rev-vdW-DF2 gives *CHCH2CH2C → *CCH2CH2C + *H over Ru(0001) a d(C–H) at the transition state for the bond being cleaved of 1.53 Å, a transition-state imaginary-mode wavenumber with immobile slab atoms, sign dropped of 709 cm-1, a net Bader charge of the adsorbate at the transition state of -0.80 e and a zero-point vibrational energy correction to the forward reaction barrier of -0.09 eV. rev-vdW-DF2 predicts that *CH3CH → *CH2CH + *H over Mo(111) has a d(C–H) at the transition state for the bond being cleaved of 1.53 Å, a transition-state imaginary-mode wavenumber with immobile slab atoms, sign dropped of 876 cm-1, a net Bader charge of the adsorbate at the transition state of -0.91 e and a zero-point vibrational energy correction to the forward reaction barrier of -0.11 eV. rev-vdW-DF2 gives *CH2CNH → *CHCNH + *H over Rh(111) a d(C–H) at the transition state for the bond being cleaved of 1.59 Å, a transition-state imaginary-mode wavenumber with immobile slab atoms, sign dropped of 825 cm-1, a net Bader charge of the adsorbate at the transition state of -0.39 e and a zero-point vibrational energy correction to the forward reaction barrier of -0.16 eV. rev-vdW-DF2 gives the CH3C(O)O* + O* → CH2C(O)O* + OH* step on the (211) surface of Ir a d(C–H) at the transition state for the bond being cleaved of 1.59 Å, a H-O separation at the saddle point for the nascent bond of 1.13 Å, a transition-state imaginary-mode wavenumber with immobile slab atoms, sign dropped of 790 cm-1, a net Bader charge of the adsorbate at the transition state of -1.28 e and a zero-point vibrational energy correction to the forward reaction barrier of -0.15 eV. rev-vdW-DF2 gives *CHCHCHCHCCHC → *CCHCHCHCCHC + *H over Ni(111) a d(C–H) at the transition state for the bond being cleaved of 1.70 Å, a transition-state imaginary-mode wavenumber with immobile slab atoms, sign dropped of 788 cm-1, a net Bader charge of the adsorbate at the transition state of -1.17 e and a zero-point vibrational energy correction to the forward reaction barrier of -0.11 eV.